r²SCAN ΔSCF on r²SCAN+rVV10 geometries predicts that a surface Ir atom (bonded to 9 Ir, and to Cl of the adsorbate; 0.1 Å above the adsorbate-free surface's top heavy atom; one of 2 alike) beside intact adsorbed WCl5 on bare Ir(111) surface (areal coverage of 0.98 per square nanometer) (remark: its lab check passed, but had no case like this) has a core-level Ir 4f7/2 binding energy (from the Fermi level, calibrated to one measured line) of 60.61 eV, a core-level Ir 4f7/2 binding-energy shift (relative to the substrate's own line) of -0.20 eV, an initial-state part of the Ir 4f7/2 shift (relative to the substrate's own line) of -0.36 eV and a final-state (screening) part of the Ir 4f7/2 shift (relative to the substrate's own line) of 0.16 eV.